DFT results

crystal  system  method  remark  core-level C 1s binding energy (from the vacuum level of the adsorbate-free surface, calibrated to one measured line) [eV]
SiO2(101) (α-cristobalite, single SiOH: 4.9 nm⁻²)  C atom (in C2H2; bonded to H and C, and to Si of the surface) of reacted C2H2 (turned into C2H3O (with OH from the slab, on Si)), adsorption density 0.61 nm⁻²  PBEsol ΔSCF on r²SCAN+rVV10 geometries  its lab check passed, but had no case like this; other products may be lower  289.65